Simulation summary

PBE0-D3(BJ)//ωB97X-D3(BJ) run on the gas-phase dissociative ionization e⁻ + CoCp(CO)(PH3) → CoCp(PH3)⁺ + CO + 2 e⁻ (remark: not checked against measurements; the double hybrid and the other functionals disagree) finished: thermochemical threshold at 0 K = 7.58 eV
r²SCAN-D4//ωB97X-D3(BJ) run on the gas-phase dissociative electron attachment e⁻ + MoCp(CO)3 → MoCp(CO)2⁻ + CO (remark: not checked against measurements) finished: thermochemical threshold at 0 K = 0.65 eV